MgSb2Te4 (space group R-3m) | AMSET without the carriers' screening of phonons (r2SCAN's bands fitted to HSE06's, with spin-orbit coupling) | n-type carrier mobility at 300 K computed with AMSET: 537 cm²/Vs | AMSET-calculated power factor (PF) at 300 K, maximised over electron concentration: 3.9 μW/(cm K²) | S (AMSET, n_e = 10¹⁹ cm⁻³, T = 300 K): -93 uV/K | maximum figure of merit zT under electron doping at 300 K using an assumed lattice thermal conductivity: 0.11 | electron mobility μ_e at 300 K along the second-highest-mobility axis (AMSET): 738 cm²/Vs | 1/τ_POP (electrons, pure crystal, 300 K): 27.4 per ps
Ba2SiSb2As2 (space group Fdd2), temperature: 300, bands: hse06, carriers: electrons, doping: 19 | AMSET without the carriers' screening of phonons (r2SCAN's bands fitted to HSE06's, with spin-orbit coupling) | n-type carrier mobility at 300 K computed with AMSET: 34 cm²/Vs | electron mobility μ_e at 300 K along the second-highest-mobility axis (AMSET): 45 cm²/Vs | relative contribution of polar optical phonons to electron scattering in the pure crystal at 300 K: 98 % | 1/τ_POP (electrons, pure crystal, 300 K): 91.5 per ps | electron drift mobility μ computed using AMSET at a carrier density of 10¹⁹ cm⁻³ and 300 K: 31 cm²/Vs | electrical conductivity at an electron concentration of 10¹⁹ cm⁻³ and 300 K (AMSET): 49 S/cm
perovskite barium stannate | AMSET (r2SCAN's bands fitted to HSE06's, with spin-orbit coupling) | n-type carrier mobility at 300 K computed with AMSET: 185 cm²/Vs | AMSET-calculated power factor (PF) at 300 K, maximised over electron concentration: 2.9 μW/(cm K²) | S (AMSET, n_e = 10¹⁹ cm⁻³, T = 300 K): -95 uV/K | maximum figure of merit zT under electron doping at 300 K using an assumed lattice thermal conductivity: 0.08 | electron mobility μ_e at 300 K along the second-highest-mobility axis (AMSET): 185 cm²/Vs | 1/τ_POP (electrons, pure crystal, 300 K): 44.5 per ps; vs measured: electron mobility = 150 cm²/(V s)
Cu6HfTaTe7I (space group Cm) | AMSET without the carriers' screening of phonons (r2SCAN's bands fitted to HSE06's, with spin-orbit coupling) | n-type carrier mobility at 300 K computed with AMSET: 62 cm²/Vs | AMSET-calculated power factor (PF) at 300 K, maximised over electron concentration: 14.5 μW/(cm K²) | S (AMSET, n_e = 10¹⁹ cm⁻³, T = 300 K): -391 uV/K | maximum figure of merit zT under electron doping at 300 K using an assumed lattice thermal conductivity: 0.36 | electron mobility μ_e at 300 K along the second-highest-mobility axis (AMSET): 89 cm²/Vs | 1/τ_POP (electrons, pure crystal, 300 K): 15.7 per ps
In2SiTe (space group I-42d), temperature: 300, bands: hse06, carriers: electrons, doping: 19 | AMSET without the carriers' screening of phonons (r2SCAN's bands fitted to HSE06's, with spin-orbit coupling) | n-type carrier mobility at 300 K computed with AMSET: 2055 cm²/Vs | electron mobility μ_e at 300 K along the second-highest-mobility axis (AMSET): 2056 cm²/Vs | relative contribution of polar optical phonons to electron scattering in the pure crystal at 300 K: 95 % | 1/τ_POP (electrons, pure crystal, 300 K): 10.5 per ps | electron drift mobility μ computed using AMSET at a carrier density of 10¹⁹ cm⁻³ and 300 K: 819 cm²/Vs | electrical conductivity at an electron concentration of 10¹⁹ cm⁻³ and 300 K (AMSET): 1312 S/cm
TlAlO3 (space group Pnma), temperature: 300, bands: hse06, carriers: electrons, doping: 19 | AMSET (r2SCAN's bands fitted to HSE06's, with spin-orbit coupling) | n-type carrier mobility at 300 K computed with AMSET: 184 cm²/Vs | electron mobility μ_e at 300 K along the second-highest-mobility axis (AMSET): 186 cm²/Vs | relative contribution of polar optical phonons to electron scattering in the pure crystal at 300 K: 99 % | 1/τ_POP (electrons, pure crystal, 300 K): 34.5 per ps | electron drift mobility μ computed using AMSET at a carrier density of 10¹⁹ cm⁻³ and 300 K: 175 cm²/Vs | electrical conductivity at an electron concentration of 10¹⁹ cm⁻³ and 300 K (AMSET): 280 S/cm
ordered Sn0.5Ge0.5Te (space group R3m), temperature: 300, bands: hse06, carriers: electrons, doping: 19 | AMSET without the carriers' screening of phonons (r2SCAN's bands fitted to HSE06's, without spin-orbit coupling) | n-type carrier mobility at 300 K computed with AMSET: 533 cm²/Vs | electron mobility μ_e at 300 K along the second-highest-mobility axis (AMSET): 435 cm²/Vs | relative contribution of polar optical phonons to electron scattering in the pure crystal at 300 K: 79 % | 1/τ_POP (electrons, pure crystal, 300 K): 14.1 per ps | electron drift mobility μ computed using AMSET at a carrier density of 10¹⁹ cm⁻³ and 300 K: 490 cm²/Vs | electrical conductivity at an electron concentration of 10¹⁹ cm⁻³ and 300 K (AMSET): 785 S/cm
BaGe2As2 (space group P42mc), temperature: 300, bands: hse06, carriers: electrons, doping: 19 | AMSET without the carriers' screening of phonons (r2SCAN's bands fitted to HSE06's, with spin-orbit coupling) | n-type carrier mobility at 300 K computed with AMSET: 128 cm²/Vs | electron mobility μ_e at 300 K along the second-highest-mobility axis (AMSET): 154 cm²/Vs | relative contribution of polar optical phonons to electron scattering in the pure crystal at 300 K: 99 % | 1/τ_POP (electrons, pure crystal, 300 K): 43.4 per ps | electron drift mobility μ computed using AMSET at a carrier density of 10¹⁹ cm⁻³ and 300 K: 102 cm²/Vs | electrical conductivity at an electron concentration of 10¹⁹ cm⁻³ and 300 K (AMSET): 164 S/cm
ordered Mg2.5Zn0.5Sb2 (space group P3m1), temperature: 300, bands: hse06, carriers: electrons, doping: 19 | AMSET without the carriers' screening of phonons (r2SCAN's bands fitted to HSE06's, with spin-orbit coupling) | n-type carrier mobility at 300 K computed with AMSET: 204 cm²/Vs | electron mobility μ_e at 300 K along the second-highest-mobility axis (AMSET): 212 cm²/Vs | relative contribution of polar optical phonons to electron scattering in the pure crystal at 300 K: 91 % | 1/τ_POP (electrons, pure crystal, 300 K): 41.6 per ps | electron drift mobility μ computed using AMSET at a carrier density of 10¹⁹ cm⁻³ and 300 K: 167 cm²/Vs | electrical conductivity at an electron concentration of 10¹⁹ cm⁻³ and 300 K (AMSET): 267 S/cm
Te3S (space group P3_121), temperature: 300, bands: hse06, carriers: electrons, doping: 19 | AMSET without the carriers' screening of phonons (r2SCAN's bands fitted to HSE06's, with spin-orbit coupling) | n-type carrier mobility at 300 K computed with AMSET: 76 cm²/Vs | electron mobility μ_e at 300 K along the second-highest-mobility axis (AMSET): 76 cm²/Vs | relative contribution of polar optical phonons to electron scattering in the pure crystal at 300 K: 79 % | 1/τ_POP (electrons, pure crystal, 300 K): 30.8 per ps | electron drift mobility μ computed using AMSET at a carrier density of 10¹⁹ cm⁻³ and 300 K: 65 cm²/Vs | electrical conductivity at an electron concentration of 10¹⁹ cm⁻³ and 300 K (AMSET): 104 S/cm
Sr2AuSb (space group Fm-3m), temperature: 300, bands: hse06, carriers: electrons, doping: 19 | AMSET without the carriers' screening of phonons (r2SCAN's bands fitted to HSE06's, with spin-orbit coupling) | n-type carrier mobility at 300 K computed with AMSET: 395 cm²/Vs | electron mobility μ_e at 300 K along the second-highest-mobility axis (AMSET): 395 cm²/Vs | relative contribution of polar optical phonons to electron scattering in the pure crystal at 300 K: 93 % | 1/τ_POP (electrons, pure crystal, 300 K): 20.7 per ps | electron drift mobility μ computed using AMSET at a carrier density of 10¹⁹ cm⁻³ and 300 K: 285 cm²/Vs | electrical conductivity at an electron concentration of 10¹⁹ cm⁻³ and 300 K (AMSET): 456 S/cm
MgAs2Te2Se2 (space group R-3m), temperature: 300, bands: hse06, carriers: electrons, doping: 19 | AMSET without the carriers' screening of phonons (r2SCAN's bands fitted to HSE06's, with spin-orbit coupling) | n-type carrier mobility at 300 K computed with AMSET: 148 cm²/Vs | electron mobility μ_e at 300 K along the second-highest-mobility axis (AMSET): 166 cm²/Vs | relative contribution of polar optical phonons to electron scattering in the pure crystal at 300 K: 95 % | 1/τ_POP (electrons, pure crystal, 300 K): 44.7 per ps | electron drift mobility μ computed using AMSET at a carrier density of 10¹⁹ cm⁻³ and 300 K: 133 cm²/Vs | electrical conductivity at an electron concentration of 10¹⁹ cm⁻³ and 300 K (AMSET): 213 S/cm
ordered Cd0.5Zn0.5Sb (space group P2_12_12_1), temperature: 300, bands: hse06, carriers: electrons, doping: 19 | AMSET without the carriers' screening of phonons (r2SCAN's bands fitted to HSE06's, with spin-orbit coupling) | n-type carrier mobility at 300 K computed with AMSET: 670 cm²/Vs | electron mobility μ_e at 300 K along the second-highest-mobility axis (AMSET): 667 cm²/Vs | relative contribution of polar optical phonons to electron scattering in the pure crystal at 300 K: 93 % | 1/τ_POP (electrons, pure crystal, 300 K): 13.8 per ps | electron drift mobility μ computed using AMSET at a carrier density of 10¹⁹ cm⁻³ and 300 K: 479 cm²/Vs | electrical conductivity at an electron concentration of 10¹⁹ cm⁻³ and 300 K (AMSET): 767 S/cm
MgCdSn2O6 (space group R3), temperature: 300, bands: hse06, carriers: electrons, doping: 19 | AMSET (r2SCAN's bands fitted to HSE06's, with spin-orbit coupling) | n-type carrier mobility at 300 K computed with AMSET: 197 cm²/Vs | electron mobility μ_e at 300 K along the second-highest-mobility axis (AMSET): 206 cm²/Vs | relative contribution of polar optical phonons to electron scattering in the pure crystal at 300 K: 95 % | 1/τ_POP (electrons, pure crystal, 300 K): 30.8 per ps | electron drift mobility μ computed using AMSET at a carrier density of 10¹⁹ cm⁻³ and 300 K: 146 cm²/Vs | electrical conductivity at an electron concentration of 10¹⁹ cm⁻³ and 300 K (AMSET): 233 S/cm
Te4S (space group C2) | AMSET without the carriers' screening of phonons (r2SCAN's bands fitted to HSE06's, with spin-orbit coupling) | n-type carrier mobility at 300 K computed with AMSET: 204 cm²/Vs | AMSET-calculated power factor (PF) at 300 K, maximised over electron concentration: 14.8 μW/(cm K²) | S (AMSET, n_e = 10¹⁹ cm⁻³, T = 300 K): -227 uV/K | maximum figure of merit zT under electron doping at 300 K using an assumed lattice thermal conductivity: 0.34 | electron mobility μ_e at 300 K along the second-highest-mobility axis (AMSET): 194 cm²/Vs | 1/τ_POP (electrons, pure crystal, 300 K): 20.4 per ps
TlInSeS (space group R3m), temperature: 300, bands: hse06, carriers: electrons, doping: 19 | AMSET without the carriers' screening of phonons (r2SCAN's bands fitted to HSE06's, with spin-orbit coupling) | n-type carrier mobility at 300 K computed with AMSET: 108 cm²/Vs | electron mobility μ_e at 300 K along the second-highest-mobility axis (AMSET): 90 cm²/Vs | relative contribution of polar optical phonons to electron scattering in the pure crystal at 300 K: 99 % | 1/τ_POP (electrons, pure crystal, 300 K): 72.8 per ps | electron drift mobility μ computed using AMSET at a carrier density of 10¹⁹ cm⁻³ and 300 K: 93 cm²/Vs | electrical conductivity at an electron concentration of 10¹⁹ cm⁻³ and 300 K (AMSET): 148 S/cm